DFT results

| formula | symmetry | system | theory | remark | result | experiment |
|---|---|---|---|---|---|---|
| trigonal AlGa3N4 | P3m1, trigonal | Ge replacing Al (Ge_Al), 1 in 4 | PET-OMat-S (machine-learned potential) | - | ΔE_sub 3.2 eV | - |
| BiSbSe2Te | - | Si replacing Sb (Si_Sb) in a sheet, 1 in 7 | r2SCAN meta-GGA | doubtful | ionization potential (IP) 4.9 eV | - |
| orthorhombic PdPtSi2 | Pmn21, orthorhombic | neutral Si-site vacancy (V_Si) (site 1 of 2), 32-atom cell | DFT (PBE) | - | average outward breathing displacement of the defect's nearest neighbours 0.004 Å; maximum atomic displacement in the host lattice 0.129 Å | - |
| EuRh2As2 | I4/mmm | (100) surface, 4.0 Å film | DFT (PBEsol) | - | mean NN distance 2.480 Å; slab thickness between the outermost nuclei 3.386 Å; minimum distance between any two atoms 2.354 Å | - |
| InAl2P3 | P3m1 | - | HSE06@PBE | - | calculated direct band gap 2.741 eV | - |
| hexagonal Pd6Ge2Si | P-6, hexagonal | Ga replacing Ge (Ga_Ge) (3-fold site), 25% Ga | DFT (PBEsol) | - | a-axis length 6.591 Å; c-axis lattice parameter 3.476 Å; average nearest-neighbor distance at the 3-coordinate dopant site 2.445 Å; change in cell volume per atom 0.058 % | - |
| brucite H2MgO2 | - | 2D sheet, 1 layer | rVV10 | - | electron affinity 1.4 eV | - |
| orthorhombic SnTiS4(110) surface | Imma, orthorhombic | 10.0 Å film | DFT (PBEsol) | - | mean NN distance 2.374 Å; slab thickness between the outermost nuclei 8.294 Å; minimum distance between any two atoms 2.274 Å | - |
| tetragonal Cs4F2ICl | P4/m, tetragonal | - | DFT (PBE) | doubtful: it includes the strain energy of another functional's geometry | mixing enthalpy with respect to P4/mbm Cs2FI and P4/mbm Cs2FCl 6.712 meV/atom | - |
| monoclinic In2Al2BP5 | Cm, monoclinic | - | r2SCAN meta-GGA | - | directional harmonic mean hole mass ⟨1/m_h*⟩⁻¹ 0.288 m_0 | - |
| hexagonal TaWS4 | P-6m2, hexagonal | neutral W-site vacancy (V_W), 24-atom cell | PBE+D3(BJ) | - | average outward breathing displacement of the defect's nearest neighbours 0.037 Å; maximum atomic displacement in the host lattice 0.083 Å | - |
| wurtzite cadmium(II) telluride(11-20) surface | P63mc, hexagonal | 11.7 Å film | BLYP | - | ionization potential (IP) 5.1 eV | CdTe (phase not stated): ionisation energy = 5.78 eV (p-type, quoted as hole affinity) |